Simulation summary

Measurements on Sc2Se3 (Fddd) find a band gap of 2.13 eV. HSE06 hybrid DFT predicts that scandium(III) selenide (Sc2Se3) (P-31m) has a calculated minimum direct band gap of 1.61 eV. HSE06 hybrid DFT predicts that gold(III) oxide (Au2O3) (Fdd2) has a calculated energy gap of 2.5 eV. r2SCAN+rVV10 gives Si(CN2)2 (Pn-3m) a ΔE_f of -0.2 eV per atom. r2SCAN meta-GGA predicts that scheelite-type LiBiF4 has a ΔE_f of -2.8 eV per atom. r2SCAN+rVV10 gives SrZrN2 (R-3m) a total magnetic moment per atom of 0.0 Bohr magnetons per atom. r2SCAN meta-GGA gives iron tetranitride (FeN4) (P4/mmm) a density of 2.84 g cm⁻³, a formation energy ΔE_cp relative to the most competing phases of 223 meV atom⁻¹, a cohesive energy per atom of 4.61 eV per atom and a N(E_F) of 0.09 per eV per atom. Boltzmann equation in r2SCAN gives KScO2 (R-3m) (temperature: 300) an average lattice thermal conductivity at 300 K (r2SCAN) of 9.9 W/(m K). HSE06 hybrid DFT gives KZnAs (P63/mmc) a calculated energy gap of 1.2 eV. r2SCAN+rVV10 predicts that ZnSO4 (Cmcm) has a frequency of the lowest-lying optical mode of 92 cm-1, a maximum zone-center phonon frequency with LO-TO splitting of 1267 cm-1 and a total width of the hyperbolic bands of 564 cm-1. PET-MAD, in a cluster expansion on structures that the potential relaxed and DFT didn't predicts that TiWTc2 (Fm-3m) (pair: Ti W) has an order–disorder transition temperature from an MLIP-based cluster expansion of 1100 K, an onset temperature of the fully disordered phase (ML-potential cluster expansion) of 1120 K, a fraction of antisite defects at 1000 K (ML potential cluster expansion) of 10.4 % and an E_ord (MLIP-CE) of 37 meV atom⁻¹. r2SCAN meta-GGA predicts that LuPtP (P-6m2) has a ΔE_f of -1.4 eV per atom. r2SCAN meta-GGA gives Li5BiO5 (C2/m) an effective mass of electrons of 0.60 mₑ. DD-r2SCANH with spin-orbit coupling predicts that stibnite antimony trisulfide (Pnma) has a bandgap difference (lowest direct − fundamental, DD-r2SCANH) of 0.09 eV. r2SCAN+rVV10 predicts that Ba2HfNbO6 (P4/mmm) has a spectral width of the transparent region above the lowest plasmon frequency of 2.83 eV, a width of the energy window where the principal components of Re ε differ in sign of 0.53 eV, a chroma in the L*a*b* color space of 14, a L* of 47, a CIE a* of -2 and a b* (yellowness/blueness) of 14. r2SCAN meta-GGA gives K14Cd9Tl21 (P-62m) a density of 6.47 g cm⁻³, a formation energy ΔE_cp relative to the most competing phases of -8 meV atom⁻¹, a cohesive energy per atom of 1.66 eV per atom and a N(E_F) of 0.17 per eV per atom. r2SCAN+D4 predicts that LiH (Fm-3m) has a calculated energy gap of 3.6 eV.